First-principles data

We ran DFT-PBEsol on substitutional Mo on the Al site at the Σ5 (210)[001] symmetric tilt grain boundary in L1₂-ordered Al₃Sc (solute concentration at the boundary of 1 atom/1.12 nm²) (remark: not checked against measurements) and found that its min E_seg vs. substitutional solute in bulk Al₃Sc (E_seg < 0: segregation favored) is -0.79 eV.